DFT results

amorphous InGaZnO4 with a low mass density of 5.24 g cm⁻³, O atom (bonded to 3 In and 1 Zn; 2.53 Å from the defect) at an O vacancy holding one H (charge +1; as H on metal; the missing O was bonded to 2 In and 2 Zn; nearest metals In at 2.0 Å, Zn at 2.2 Å, In at 2.2 Å, Zn at 2.3 Å and Ga at 3.4 Å)
functional: HSE06 on r²SCAN geometries
remark: such values missed their lab check; a learned potential made the glass
C_Q(¹⁷O): 2.33 MHz

methyl-terminated amorphous SiO2 with residual OH (2.8 Si-CH3 and 1.4 OH per nm²), a model of SiOCH, reaction Ru(acac)2(CO)2 → Ru(acac)2(CO)* + CO (Ru(acac)2(CO)2 = bis(acetylacetonato)dicarbonylruthenium), 1.45 nm² cell
functional: r²SCAN+rVV10
remark: one patch of a glass that a learned potential made; the slab may have a lower form
bond distance of the new Ru-O bond in the final state: 2.32 Å